First-principles data

Crystal & Space group & Functional & Volume [Å³/atom] \\
\hline
Pt2BeGa & Fm-3m & SevenNet-0 (machine-learned potential) & 13.5 \\